DFT results

the reaction CH3C(O)O* → CH2C(O)O* + H* on Ru(0001) by harmonic transition-state theory on RPBE//rev-vdW-DF2 => decadic logarithm of the forward rate coefficient in s⁻¹ at 200 °C 0.8, decadic logarithm of the forward rate coefficient in s⁻¹ at 300 °C 2.7, decadic logarithm of the forward rate coefficient in s⁻¹ at 400 °C 4.1, log₁₀(k_−1/s⁻¹), reverse step, per site with θ = 1 for each reacting adsorbate, T = 300 °C 7.1
reaction NbO(NH2)3(g) + e⁻ → NbO(NH2)2(g) + NH2⁺(g) + 2e⁻ by ωB97M-V//ωB97X-D3(BJ) (remark: not checked against measurements; a structure keeps a stray imaginary mode) => 0 K thermochemical limit for the reaction 15.11 eV
bond-breaking step MoO2Cl2* → MoOCl2* + oxygen adatom on molybdenum (110) with a preadsorbed NH density of 7.1 nm⁻², 1.12 nm² cell by r2SCAN+rVV10//rev-vdW-DF2 (remark: the same calculation in rev-vdW-DF2 missed its lab check on clean surfaces' barriers; the layer rearranges into a higher form than its reference, and a lower one may exist; an adsorbed state may be short-lived; it may split as it lands; the layer has a lower arrangement that the search missed; the search may have missed a lower arrangement of the layer) => E_TS − E_IS, with the adsorbed reactant as initial state 0.44 eV
hcp Ru(0001) / Al-terminated θ-CuAl2(110) junction, listed from the bottom up, matched at 13:4 surface cells, strained by up to 0.8%, each crystal's close-packed rows turned from the last one's by 14° by LAK + Landauer transport (remark: the same calculation in r2SCAN missed its lab check on sharp joins of pure metals; an idealized interface; may not be converged) => AR 1.40 fΩ m², electron reflection coefficient R (mean), bottom Ru side incidence 73.9 %, averaged electron reflection probability from the overlying CuAl2 side 50.1 %, areal Landauer conductance 0.4433 ×10¹⁵ S/m²
N occupying the oxygen site in a-InGaZnO4 cooled from the melt at 3 K/ps, at an O site originally bonded to Ga at 1.89 Å, Ga at 1.89 Å, Ga at 1.92 Å by HSE06 (relaxed in HSE06) (remark: a learned potential made the glass; not checked against measurements, and a related check on crystals missed; one site in one model; includes a lasting rearrangement of the glass) => U_eff -0.63 eV
surface dissociation step Ti(NH3)F3* + * → Ti(NH3)F2* + F* on N/Ti-terminated TiN(100) by harmonic transition-state theory on rev-vdW-DF2 (remark: this method missed its lab check on barriers) => decadic logarithm of the forward rate coefficient in s⁻¹ at 200 °C 0.7, decadic logarithm of the forward rate coefficient in s⁻¹ at 300 °C 2.8, decadic logarithm of the forward rate coefficient in s⁻¹ at 400 °C 4.2, log₁₀(k_−1/s⁻¹), reverse step, per site with θ = 1 for each reacting adsorbate, T = 300 °C 8.5
intermediate in the aqueous cleavage of the Si-O bond of Si(OH)3-OSi(OH)3 (a cluster model of SiO2) by HO2⁻ (keeping its O-O bond), 3 further explicit waters, etchant at 1 mol/L, associative path; at this point: adduct by ωB97M-V/SMD//B3LYP-D4 => Wiberg bond order (WBO) of the silicon–oxygen bond to the leaving group 0.63, IAO partial charge of the central Si 1.86 e, IAO partial charge of the leaving oxygen atom -1.02 e
B substituting for one Ti atom 0.6 Å beneath the Si/Ti-terminated (131) surface of C54 TiSi2, axes a < b < c, B relaxes off the site by BEEF-vdW on rescaled rev-vdW-DF2 geometries (remark: the same calculation in rev-vdW-DF2 missed its lab check on pure metals; metastable, as a structure with a displaced host atom lies over 1 eV lower; reference state: metastable, as the impurity lies lower away from the site) => ΔE_seg (this site minus the equivalent site at 4.6 Å depth) -1.03 eV
clean Ir(111), O atom (in H2O; bonded to 2 H, and to Ir of the surface; donating an H bond to O) of reacted H2O2 (split into H2O (on Ir) and O (on Ir)), coverage 0.98 per nm² by PBEsol ΔSCF on r2SCAN+rVV10 geometries (remark: not checked against measurements; other products may be lower) => O 1s BE shift from O bonded to H and O in H2O2 vapor, with the adsorbate-free surface's WF added -2.19 eV
C54 TiSi2(001) under a thin melt-quenched TiN layer, layer of 45 atoms per nm², mean of 2 samples, 157 Å² surface cell, with a the shortest axis and c the longest by r2SCAN meta-GGA (remark: not checked against measurements; a learned potential made the layer; the bare face reconstructs in this cell; so thin a layer can crystallize, which makes the result depend on the cell) => fraction of reflected electrons with conserved in-plane wavevector 0.34, proportion of electrons scattered into another band on reflection 0.49
monoclinic HfO2 (P2_1/c, #14), La–vacancy defect pair (La_Hf–V_O), on the O site with 3 Hf neighbours at a mean 2.08 Å, net spin 1 μB at charge +2 and 0 μB at charge +1 by HSE06 + one-dimensional multiphonon theory (remark: the host also self-traps holes; from an extrapolated curve; such values missed their lab check badly, and real capture can be far faster) => direct NMP hole capture cross section, 300 K, charge state +1 4.3e-20 cm², direct NMP hole capture cross section, 150 K, charge state +1 4.3e-23 cm², direct NMP hole capture cross section, 450 K, charge state +1 8.7e-19 cm², nonradiative hole capture coefficient at room temperature, direct multiphonon emission, for a centre initially in charge state +1 2.8e-13 cm³/s, local Arrhenius activation energy of the cross-section for capturing a hole at charge +1, near 300 K 0.22 eV
gas-phase reaction CoCp2 + H2O → CoCp(OH) + CpH by PBE0-D3(BJ) (remark: not checked against measurements; a ground state's spin is unsure; the products need a change of spin; the barrier from the reactants' complex may be much higher) => enthalpy of activation at 298 K (one step, relative to separated reactants) 106.6 kJ/mol, Eyring activation entropy of one step at 298 K and 1 bar, with separated reactants as reference -139 J/(mol K)